First-principles data

We ran DFT (PBEsol) on randomly placed Ar atoms on Ir sites in Ir (space group Fm-3m) (2.9 per 100 lattice sites) and found that its r.m.s. atomic displacement √⟨u²⟩ relative to the lattice sites is 0.05 Å and its largest principal lattice strain in any cell vs. the perfect crystal at the same volume (±2 points) is 0.1 %.
We ran DFT (PBEsol) on antisite disorder in Ru2Al3 (space group I4/mmm, no. 139) (long-range order parameter S = 0.90 (S = 1 fully ordered, S = 0 fully random), ferromagnetic starting moments) (remark: relaxed without spin) and found that its r.m.s. atomic displacement √⟨u²⟩ relative to the lattice sites is 0.11 Å and its largest principal lattice strain in any cell vs. the perfect crystal at the same volume (±2 points) is 1.3 %.
We ran DFT (PBEsol) on randomly placed Rh atoms on Ni sites in nickel monoaluminide (space group Pm-3m, no. 221) (6% of Ni sites, equivalent to 2.8 per 100 total lattice sites) and found that its r.m.s. atomic displacement √⟨u²⟩ relative to the lattice sites is 0.03 Å and its largest principal lattice strain in any cell vs. the perfect crystal at the same volume (±2 points) is 0.2 %.
When randomly placed Re atoms on Al sites in scandium trialuminide (space group Pm-3m, no. 221) (4% of Al sites, equivalent to 2.9 per 100 total lattice sites) is calculated with DFT (PBEsol), the r.m.s. atomic displacement √⟨u²⟩ relative to the lattice sites is 0.06 Å and the largest principal lattice strain in any cell vs. the perfect crystal at the same volume (±2 points) is 0.3 %.